Computed values

crystal	symmetry	theory	calculated band gap [eV]	experimental value
TlNaRbF3	P2_1/m	r2SCAN meta-GGA	3.4	-
ScCuLa2Se5	Cmc2_1	r2SCAN meta-GGA	0.5	-
Cu3TaPo4	P-43m	HSE06 hybrid DFT	1.4	-
tetragonal CuZr2	-	r2SCAN meta-GGA	0.0	band gap 0 eV (a metal, no gap)
IrFe2Nb	P4/mmm	HSE06 hybrid DFT	0.0	-
YCuSi	I41md	HSE06 hybrid DFT	0.0	-
GaKSe2	C2/c	HSE06 hybrid DFT	3.0	-
Ca2Pd3Al4Si	P-4m2	r2SCAN meta-GGA	0.0	-